| crystal | case | functional | remark | result |
|---|---|---|---|---|
| α-quartz SiO₂ | S_O–C_O, charge +1, spin 1/2, about C1 symmetry, nucleus: O with 2 Si at 1.61 to 1.62 Å, 2.69 Å from the atom with the most spin | HSE06 | - | isotropic ¹⁷O hyperfine coupling a -5.67 MHz; axial ¹⁷O hyperfine coupling b (A∥ = a + 2b) -4.61 MHz; quadrupole coupling eQVzz/h of ¹⁷O -5.03 MHz; field-gradient asymmetry η 0.30; net spin on the atom (in its Voronoi cell) 0.025 electrons; net s spin on the atom (in its PAW sphere) 0.001 electrons |
| clean monoclinic HfO₂(001) surface | surface Hf atom (bonded to 5 O, and to O and C of the adsorbate; 0.8 Å below the adsorbate-free surface's top heavy atom) beside intact adsorbed CO2, at a coverage of 0.95/nm² | HSE06 ΔSCF on r2SCAN+rVV10 geometries | its lab check passed, but had no case like this; the surface is metastable, as it has a lower form; less sure for a transition metal in a compound | core-level Hf 4f7/2 binding-energy shift (relative to the substrate's own line) 0.37 eV |